Q: What does PBEsol, with HSE06's band energies give for WSeS (space group P-6m2) (carriers: holes)?
A: The full-matrix-element hole mobility along the axis where it is largest is 980 cm²/(V s), the mobility of holes parallel to the basal plane is 980 cm²/(V s), the hole mobility μh along the tetragonal, trigonal or hexagonal c axis is 430 cm²/(V s), the weighted hole mobility μ(m*_DOS/me)^(3/2) is 380 cm²/(V s), the momentum relaxation time τm for holes is 270 fs and the absolute value of the Seebeck coefficient S at p = 10¹⁸ cm⁻³ (p-type, same model) is 380 μV/K.

Task: estimate the PBEsol, with HSE06's band energies result for W4Te2Se3S3 (space group R3m) (carriers: holes).
Answer: full-matrix-element hole mobility along the axis where it is largest 230 cm²/(V s), hole mobility perpendicular to the c axis in a tetragonal, trigonal or hexagonal crystal 230 cm²/(V s), weighted hole mobility μ(m*_DOS/me)^(3/2) 160 cm²/(V s), momentum relaxation time τm for holes 97 fs, absolute value of the Seebeck coefficient S at p = 10¹⁸ cm⁻³ (p-type, same model) 440 μV/K and hole DOS effective mass from the HSE06 band structure 0.85 m₀

Q: What does PBEsol, with HSE06's band energies give for wurtzite CdSe (carriers: holes)?
A: The full-matrix-element hole mobility along the axis where it is largest is 47 cm²/(V s), the hole mobility perpendicular to the c axis in a tetragonal, trigonal or hexagonal crystal is 47 cm²/(V s), the hole mobility μh along the tetragonal, trigonal or hexagonal c axis is 38 cm²/(V s), the weighted hole mobility μ(m*_DOS/me)^(3/2) is 45 cm²/(V s), the momentum relaxation time τm for holes is 24 fs and the absolute value of the Seebeck coefficient S at p = 10¹⁸ cm⁻³ (p-type, same model) is 500 μV/K.

Q: What does PBEsol, with HSE06's band energies give for BeGeN2 (space group I-42d, #122) (carriers: holes)?
A: The full-matrix-element hole mobility along the axis where it is largest is 140 cm²/(V s), the hole mobility perpendicular to the c axis in a tetragonal, trigonal or hexagonal crystal is 140 cm²/(V s), the hole mobility μh along the tetragonal, trigonal or hexagonal c axis is 120 cm²/(V s), the weighted hole mobility μ(m*_DOS/me)^(3/2) is 310 cm²/(V s), the momentum relaxation time τm for holes is 65 fs and the absolute value of the Seebeck coefficient S at p = 10¹⁸ cm⁻³ (p-type, same model) is 540 μV/K.

Q: What does PBEsol, with HSE06's band energies give for OSrTeZn (space group P6_3mc, #186) (carriers: holes)?
A: The full-matrix-element hole mobility along the axis where it is largest is 110 cm²/(V s), the hole mobility perpendicular to the c axis in a tetragonal, trigonal or hexagonal crystal is 110 cm²/(V s), the hole mobility μh along the tetragonal, trigonal or hexagonal c axis is 12 cm²/(V s), the weighted hole mobility μ(m*_DOS/me)^(3/2) is 25 cm²/(V s), the momentum relaxation time τm for holes is 14 fs and the absolute value of the Seebeck coefficient S at p = 10¹⁸ cm⁻³ (p-type, same model) is 370 μV/K.

Task: estimate the PBEsol, with HSE06's band energies result for 2H-LiSe2Ta (space group P6_3/mmc, #194) (carriers: holes).
Answer: full-matrix-element hole mobility along the axis where it is largest 250 cm²/(V s), hole mobility perpendicular to the c axis in a tetragonal, trigonal or hexagonal crystal 250 cm²/(V s), hole mobility μh along the tetragonal, trigonal or hexagonal c axis 190 cm²/(V s), weighted hole mobility μ(m*_DOS/me)^(3/2) 110 cm²/(V s), momentum relaxation time τm for holes 84 fs and absolute value of the Seebeck coefficient S at p = 10¹⁸ cm⁻³ (p-type, same model) 380 μV/K

Q: What does PBEsol, with HSE06's band energies give for GePtZr (space group F-43m, #216) (carriers: holes)?
A: The full-matrix-element hole mobility along the axis where it is largest is 190 cm²/(V s), the weighted hole mobility μ(m*_DOS/me)^(3/2) is 230 cm²/(V s), the momentum relaxation time τm for holes is 75 fs, the absolute value of the Seebeck coefficient S at p = 10¹⁸ cm⁻³ (p-type, same model) is 470 μV/K, the relative contribution of acoustic modes to the resistivity of holes, to the nearest 5% is 20 % and the hole DOS effective mass from the HSE06 band structure is 1.15 m₀.

Task: estimate the PBEsol, with HSE06's band energies result for SiP (space group P-3m1) (carriers: holes).
Answer: full-matrix-element hole mobility along the axis where it is largest 160 cm²/(V s), hole mobility perpendicular to the c axis in a tetragonal, trigonal or hexagonal crystal 33 cm²/(V s), hole mobility μh along the tetragonal, trigonal or hexagonal c axis 160 cm²/(V s), weighted hole mobility μ(m*_DOS/me)^(3/2) 150 cm²/(V s), momentum relaxation time τm for holes 23 fs and absolute value of the Seebeck coefficient S at p = 10¹⁸ cm⁻³ (p-type, same model) 480 μV/K

Q: What does PBEsol, with HSE06's band energies give for c-AsB (carriers: both)?
A: The full-matrix-element hole mobility along the axis where it is largest is 2400 cm²/(V s), the weighted hole mobility μ(m*_DOS/me)^(3/2) is 1000 cm²/(V s), the momentum relaxation time τm for holes is 480 fs, the absolute value of the Seebeck coefficient S at p = 10¹⁸ cm⁻³ (p-type, same model) is 360 μV/K, the relative contribution of acoustic modes to the resistivity of holes, to the nearest 5% is 50 % and the hole DOS effective mass from the HSE06 band structure is 0.56 m₀.

Q: What does PBEsol, with HSE06's band energies give for rhombohedral MoS2 (carriers: holes)?
A: The full-matrix-element hole mobility along the axis where it is largest is 550 cm²/(V s), the mobility of holes parallel to the basal plane is 550 cm²/(V s), the hole mobility μh along the tetragonal, trigonal or hexagonal c axis is 250 cm²/(V s), the weighted hole mobility μ(m*_DOS/me)^(3/2) is 210 cm²/(V s), the momentum relaxation time τm for holes is 160 fs and the absolute value of the Seebeck coefficient S at p = 10¹⁸ cm⁻³ (p-type, same model) is 400 μV/K.

Q: What does PBEsol, with HSE06's band energies give for sulvanite-type Cu3TaSe4 (space group P-43m) (carriers: holes)?
A: The full-matrix-element hole mobility along the axis where it is largest is 160 cm²/(V s), the weighted hole mobility μ(m*_DOS/me)^(3/2) is 230 cm²/(V s), the momentum relaxation time τm for holes is 71 fs, the absolute value of the Seebeck coefficient S at p = 10¹⁸ cm⁻³ (p-type, same model) is 490 μV/K, the relative contribution of acoustic modes to the resistivity of holes, to the nearest 5% is 20 % and the hole DOS effective mass from the HSE06 band structure is 1.28 m₀.

Task: estimate the PBEsol, with HSE06's band energies result for AgAl2AsTe2 (space group I-4m2, #119) (carriers: holes).
Answer: full-matrix-element hole mobility along the axis where it is largest 350 cm²/(V s), hole mobility perpendicular to the c axis in a tetragonal, trigonal or hexagonal crystal 350 cm²/(V s), hole mobility μh along the tetragonal, trigonal or hexagonal c axis 220 cm²/(V s), weighted hole mobility μ(m*_DOS/me)^(3/2) 80 cm²/(V s), momentum relaxation time τm for holes 90 fs and absolute value of the Seebeck coefficient S at p = 10¹⁸ cm⁻³ (p-type, same model) 340 μV/K